{"compound": "ordered In0.25Al0.75P", "space_group": "P-43m", "system": "substitutional Ag on the In site, an ordered alloy", "method": "DD-RSH-CAM", "nearest-neighbour distance d_NN of Ag (neighbour: P), charge +1 [Å]": 2.52, "off-centre displacement of the Ag atom at charge +1 [Å]": 0.00, "nearest-neighbour distance d_NN of Ag (neighbour: P), charge 0 [Å]": 2.46, "off-centre displacement of the Ag atom at charge 0 [Å]": 0.07, "nearest-neighbour distance d_NN of Ag (neighbour: P), charge -1 [Å]": 2.48, "off-centre displacement of the Ag atom at charge -1 [Å]": 0.02}